Calculated properties

[r²SCAN molecular dynamics] Si(111), with one H on each top Si atom, then modified (added HCl: 3.5 per nm²), recoil ejection of H from the surface, kick along the outward normal to the H atom, which has 1 H-Si bond to the surface and lies 0.20 Å below the highest atom, 1.15 nm² cell at 0 K, one trajectory after a recoil of 4.468 eV: rise of the H (at 1.88 fs) = 0.54 Å, rise of the H (at 4.04 fs) = 1.06 Å, rise of the H (at 6.77 fs) = 1.56 Å, rise of the H (at 10.32 fs) = 2.01 Å, rise of the H (at 16.21 fs) = 2.53 Å